Ho₂O₃ (holmium oxide) [C2/m] | DFT (r2SCAN) | m_e*: 1.10 m₀
CdHfSiO5 [C2/c] | DFT (r2SCAN) | m_e*: 0.45 m₀
Cu₃VTe₂S₂ [Cmm2] | DFT (r2SCAN) | m_e*: 1.90 m₀
BiF₃ (bismuth trifluoride) [P6₃/mmc] | DFT (r2SCAN) | m_e*: 2.20 m₀
RbAtCl₄ [I4/mcm] | r²SCAN+rVV10 | m_e*: 1.40 m₀
TlSrF₅ [C2/c] | DFT (r2SCAN) | m_e*: 0.62 m₀
La₄Co₃O₉ [Pnma] | r²SCAN+U | m_e*: 1.90 m₀
MoMn₂P₁₂ [C2/c] | DFT (r2SCAN) | m_e*: 0.80 m₀
BaSr₂WN₄ [Pmn2₁] | DFT (r2SCAN) | m_e*: 0.86 m₀
Na2Co5Mo4O16Cl4 [P-1] | r²SCAN+U | m_e*: 5.20 m₀
Be₄B₆O₁₂Se [I4̄3m] | DFT (r2SCAN) | m_e*: 0.74 m₀
Sr2Ti6O13 [C2/m] | r²SCAN+U | m_e*: 7.50 m₀
Tl₂OsF₆ [P3̄m1] | DFT (r2SCAN) | m_e*: 41.00 m₀
parahopeite (Zn₃(PO₄)₂·4H₂O) | DFT (r2SCAN) | m_e*: 0.46 m₀
ordered Rb₂.₅Na₀.₅As [P6₃/mmc] | r²SCAN+rVV10 | m_e*: 0.16 m₀
PbInBr₃ [P2₁/m] | r²SCAN+rVV10 | m_e*: 0.63 m₀
RbLi₂ScSb₂ [P3̄m1] | r²SCAN+rVV10 | m_e*: 1.10 m₀
Li(H2S)(SH) [C2/m] | r²SCAN+rVV10 | m_e*: 0.66 m₀
Li3SbSe3 [R3c] | DFT (r2SCAN) | m_e*: 0.59 m₀
CaZrCl6 [P-31c] | r²SCAN+rVV10 | m_e*: 7.50 m₀
AgScSeS [Cm] | DFT (r2SCAN) | m_e*: 0.59 m₀
Rb₂NaCrO₄ [P2₁] | r²SCAN+U | m_e*: 18.00 m₀
CrAsSe [Pca21] | DFT (r2SCAN) | m_e*: 0.73 m₀
Cs₂K₂CdSb₂ [R3̄m] | r²SCAN+rVV10 | m_e*: 0.29 m₀